DFT results

Q: What does r2SCAN+rVV10 with HSE06 band edges give for Pa-3 SrN2O6(111) on Fm-3m HfO2(111)?
A: The valence offset (film less substrate) is -2.20 eV and the conduction offset (film less substrate) is -1.85 eV.

Task: estimate the DFT-r2SCAN result for RuZr deposited on a-HfO₂ (remark: a learned potential made the glass).
Answer: work function of the parted electrode 3.449 eV and unrelaxed work of separation 3.096 J/m²

Q: What does r2SCAN+rVV10 give for Fm-3m HfO2(110), distorted by relaxation, on Fm-3m TiN(100) (remark: an idealized interface; this method failed its lab check)?
A: The inverse interface capacitance with frozen ions is 2.2 m²/F and the added equivalent oxide thickness with frozen ions is 0.8 Å.

Task: estimate the r2SCAN+rVV10 with dielectric-dependent hybrid r2SCAN band edges result for cubic ZnS(110)/tetragonal CuGaS₂(110) (remark: this method missed its lab check).
Answer: conduction offset (film less substrate) 0.44 eV

Q: What does r2SCAN+rVV10 give for I4/mmm SrGa4(112) on Fm-3m PbS(100) (remark: this method failed a lab check: work of separation)?
A: The work of separation is 0.82 J/m².

Task: estimate the r2SCAN+rVV10 result for tetragonal TaP(101) on cubic MnO(100) (remark: this method failed a lab check: work of separation).
Answer: work of separation 1.72 J/m²

Task: estimate the DFT-HSE06 result for S in place of Ge or Si at the interface of NiSi0.5Ge0.5(010) on Si0.5Ge0.5(001) (1.62×10¹⁴ per cm²) (remark: a lone dopant may differ; an idealized interface; the same calculation in r2SCAN failed its lab check).
Answer: segregation energy (from the interior of Si0.5Ge0.5) -1.54 eV, segregation energy (from the interior of NiSi0.5Ge0.5) -0.64 eV, partition energy (inside NiSi0.5Ge0.5 less inside Si0.5Ge0.5) -0.90 eV and shift of the electron barrier (doped less clean) -0.01 eV

Task: estimate the DFT-r2SCAN result for VGe2 on InAlAs2(001).
Answer: interface energy 1.23 J/m²

Task: estimate the r2SCAN+rVV10 result for cubic ZrRu(110) on cubic MnO(100) (remark: this method failed a lab check: work of separation).
Answer: work of separation 2.37 J/m²

Q: What does r2SCAN+rVV10 with HSE06 band edges give for I-42d CdSnP2(110) on I-42d CdSnAs2(110) (remark: not checked against measurements)?
A: The valence offset (film less substrate) is -0.44 eV and the conduction offset (film less substrate) is 0.57 eV.

Q: What does dielectric-dependent PBE0 give for a-B₀.₅Zr₀.₅O₁.₀₇N₀.₄₆ on 4H-SiC (remark: a learned potential made the glass)?
A: The calculated insulator gap is 4.969 eV.

Q: What does r2SCAN+rVV10 give for Sb(0001) bonded to diamond-structured C(110) (remark: this method failed its lab check)?
A: The work of separation is 1.79 J/m² and the contact angle is 0 degrees.

Task: estimate the DFT-r2SCAN result for interstitial fluorine at the interface of silicon grown on (001)-oriented Si₀.₇₅Ge₀.₂₅ (1.66·10¹⁴ at./cm²) (remark: the alloy is an ordered stand-in).
Answer: segregation energy (from the interior of Si0.75Ge0.25) -0.06 eV, segregation energy (from the interior of Si) -0.01 eV and partition energy (inside Si less inside Si0.75Ge0.25) -0.05 eV

Task: estimate the r2SCAN with HSE06 band edges result for largely disordered La deposited on a-HfSiO₄ (remark: a learned potential made the glass; doubtful).
Answer: hole barrier 5.12 eV

Task: estimate the r2SCAN+rVV10 result for cubic BaNbO₃(100) on pyrite-type PdAs₂(100).
Answer: work of separation 1.67 J/m², shortest distance across 2.65 Å and contact potential -2.51 eV

Q: What does r2SCAN+rVV10 give for hexagonal TaB₂(10-12) on orthorhombic Ti₃B₄(001)?
A: The work of separation is 4.77 J/m², the shortest distance across is 2.41 Å and the contact potential is 0.39 eV.

Q: What does r2SCAN+rVV10 give for hexagonal BaAg₅(0001) on cubic BAs(111)B (remark: this method failed a lab check: work of separation)?
A: The work of separation is 2.14 J/m².

Task: estimate the DFT-r2SCAN result for Al- or Ga-site Fe at the Al₀.₂₅Ga₀.₇₅As-on-GaAs(001) interface (1.56·10¹⁴ at./cm²).
Answer: energy relative to the main interface site (in place of Ga, in the interior of GaAs) 0.00 eV, energy relative to the main interface site (in place of Ga, in the seventh atomic layer of GaAs) 0.00 eV, energy relative to the main interface site (in place of Ga, in the third atomic layer of GaAs) 0.01 eV, energy relative to the main interface site (in place of Ga, in the first atomic layer of GaAs) 0.00 eV, energy relative to the main interface site (in place of Al, in the second atomic layer of Al0.25Ga0.75As) 0.01 eV and energy relative to the main interface site (in place of Ga, in the second atomic layer of Al0.25Ga0.75As) 0.00 eV

Task: estimate the r2SCAN+rVV10 result for rhombohedral Ni₃S₂(10-11) on trigonal Pr₂O₂S(01-11).
Answer: shortest distance across 1.98 Å and interface dipole 1.33 eV

Q: What does a dielectric-dependent hybrid+SOC give for KTaO3/NaTaO3 on SrTiO3(001) (remark: this method failed a lab check: barrier for electrons)?
A: The electron barrier from the first layer into the second is 0.478 eV.

Task: estimate the r2SCAN+rVV10 result for NiAl(110) bonded to VN(001).
Answer: work of separation 1.86 J/m², work of adhesion (at most twice the metal's surface energy) 1.86 J/m², contact angle 94 degrees and spacing 2.23 Å

Task: estimate the r2SCAN with hybrid band edges result for amorphous Sc0.6Y0.4O1.5 on GaN (remark: a learned potential made the glass; this method failed a lab check: barrier for electrons).
Answer: electron barrier 1.494 eV

Task: estimate the DFT-r2SCAN result for TaB on 4H-SiC(0001).
Answer: interface energy 2.88 J/m²

Q: What does r2SCAN+rVV10 give for tetragonal YSi₂(103) on orthorhombic GeSe(100)?
A: The shortest distance across is 2.57 Å and the interface dipole is 0.01 eV.

Q: What does r2SCAN+rVV10 give for fluorite CaF₂(110) on bcc Mo(110) (remark: this method missed its lab check)?
A: The static permittivity of the film along the normal is 6.96.

Task: estimate the DFT-r2SCAN result for crystalline Ti3WC4 on amorphous ZrO2 with 4.5 O/nm² between them (remark: a learned potential made the glass; this method failed its lab check).
Answer: effective work function 3.827 eV

Q: What does DFT-r2SCAN give for LuSi on GaN(10-10)?
A: The interface energy is 0.94 J/m².

Task: estimate the r2SCAN+rVV10 with HSE06 band edges result for the TaC(100)/α-In₂Se₃ monolayer (tetrahedral In down) junction (remark: this method failed a lab check: a barrier's change between two contacts, against spectra).
Answer: electron barrier -0.017 eV and hole barrier 1.554 eV

Task: estimate the dielectric-dependent PBE0 result for amorphous MgSiO3 on Si (remark: a learned potential made the glass; this method failed its lab check).
Answer: calculated insulator gap 7.861 eV

Task: estimate the r2SCAN+rVV10 with HSE06 band edges result for Fm-3m Ag(111) on P3121 Se(10-10) (remark: this method failed a lab check: a barrier's change between two metals on one substrate).
Answer: electron barrier 0.55 eV and hole barrier 1.03 eV

Task: estimate the r2SCAN with HSE06 band edges result for crystalline Au deposited on a-HfO₂, with 7 O/nm² at the interface (remark: a learned potential made the glass; doubtful).
Answer: hole barrier 1.127 eV

Q: What does HSE06+SOC give for the interface of GaAs with In₀.₂₅Al₀.₇₅P, pseudomorphic on GaAs(001)?
A: The electron barrier from the first layer into the second is -0.080 eV, the hole barrier from the first layer into the second is 0.824 eV, the calculated first layer's gap is 1.304 eV and the calculated second layer's gap is 2.049 eV.